Ru(0001) (clean surface), reaction [C4H9S]* + MoO2Cl2 → Cl* + [C4H9S]MoO2Cl* at a full inhibitor layer of butanethiol (bound by BuSH → C4H9S* + ½ H2; 5.7 per nm²), 1.57 nm² cell
functional: optB88-vdW//r2SCAN+rVV10
remark: not checked against measurements; from a constrained structure, not a true saddle; the top may be a constrained point on the way into the layer
apparent barrier (transition state vs. separated reactants): 1.91 eV

amorphous InGaZnO4, O atom (neighbours Ga at 1.86 Å (which has 4 O), Zn at 1.98 Å (4 O), Zn at 2.01 Å (3 O); 3.25 Å from the defect) at an O vacancy (charge +1; the missing O was bonded to 2 Ga and 2 Zn; nearest metals Ga at 1.6 Å, Zn at 1.9 Å, Zn at 2.4 Å, Ga at 2.4 Å and Zn at 3.5 Å)
functional: LAK on r2SCAN geometries
remark: a learned potential made the glass; this form is never the stable one in HSE06
s-orbital spin population in the atom's PAW sphere: 0.005 electrons
p-orbital spin population in the atom's PAW sphere: 0.049 electrons

NH3 adsorbed on Si-terminated NiSi2(111)
functional: optB88-vdW//rev-vdW-DF2
remark: the same calculation in rev-vdW-DF2 missed its lab check
adsorbate binding energy (negative = attractive): -0.75 eV

amorphous HfO2 with 6.7 OH per nm², C atom (in C5HF6O2; bonded to H and 2 C) of reacted hexafluoroacetylacetone (enol) (split into C5HF6O2 (on Hf) and H (on O)), coverage 0.84 per nm²
functional: PBEsol ΔSCF on r2SCAN+rVV10 geometries
remark: its lab check passed, but had no case like this; one small patch, and a learned potential made the glass; other products may be lower
C 1s XPS binding energy referred to the vacuum level of the surface before adsorption and calibrated to a single measured peak: 289.33 eV

gas-phase electron-impact reaction e + C2F5CH2OH → CF3CF2CH2⁺ + OH + 2e with rearrangement of the cation, parent molecule: 2,2,3,3,3-pentafluoro-1-propanol
functional: r2SCAN-D4//ωB97X-D3(BJ)
thermochemical threshold at 0 K: 11.85 eV

alpha-quartz SiO2 (#154), H(i)–V(Si), charge -2, spin 1/2, about C1 symmetry, nucleus: O with 2 Si at 1.58 to 1.87 Å, 2.3 Å from the atom with the most spin
functional: PBEsol on HSE06 geometries
¹⁷O isotropic hyperfine coupling constant: -60.0 MHz
axial component of the ¹⁷O hyperfine tensor, (A∥ − A_iso)/2: -17.3 MHz
¹⁷O NQCC: -5.24 MHz
local spin population from Voronoi analysis: 0.109 electrons

gaseous Ru(CO)4(PH3)
functional: PBE0-D3(BJ)
molecular dipole: 3.51 D
highest occupied molecular orbital (HOMO) energy: -6.35 eV
calculated E_gap (HOMO-LUMO): 5.04 eV
E_ZPE: 160.1 kJ/mol
S°_298: 472 J/(mol K)
harmonic ν̃ of the most intense IR band: 2108 cm⁻¹

V_O+H complex in a-InZnO with In:Zn = 1:2, 21 sampled sites that can trap electrons, Fermi level at the conduction band minimum
functional: DD-PBE0
remark: a learned potential made the glass; not checked against measurements
fraction of sites for which q = +1 is the stable charge state: 100 %

a 5-atom Re cluster on bare α-Al2O3(0001), lowest flat-lying form
functional: r2SCAN+rVV10
remark: the flat form isn't level
d_min(Re-Re) in the cluster: 2.23 Å
shortest distance to a surface O atom: 2.04 Å
Q_Bader of the cluster: -0.11 e
sum of the Hirshfeld spin moments of the cluster atoms: 1.1 μ_B
binding energy of the cluster to the surface, relative to the free cluster in the same frozen geometry (positive if bound): 8.42 eV

hafnon (HfSiO4), La(Hf)
functional: r2SCAN
lanthanum Bader net charge at a total defect charge of -1: 2.22 e

aqueous-phase reaction of HF, aided by H3O⁺, with the silicon nitride model compound Si(NHSiH3)(NH2)2-NH2 to break the Si–N bond, 3 further explicit waters, etchant at 1 mol/L, its parts already together, associative path
functional: r2SCAN-D4/SMD//B3LYP-D4
remark: this method missed its lab check; the change with temperature is unreliable; ωB97M-V's Si-N barriers are far below those from measured etch rates
log10 of the pseudo-first-order Eyring rate constant per bond in s⁻¹ at 80 °C and 1 mol/L preassociated etchant: 8.0

rhombohedral YOF, As(i), in the growth that favours it most, with chemical potentials relative to the elements of 0 eV for As
functional: r2SCAN with HSE06 band edges
remark: a lower state may be missing; not checked against measurements
E_f(q = +2, EF = E_VBM): 0.17 eV
E_f(q = +1, EF = E_VBM): 3.32 eV
E_f(q = 0, EF = E_VBM): 7.28 eV
E_f(q = -1, EF = E_VBM): 10.76 eV
E_f(q = -2, EF = E_VBM): 15.48 eV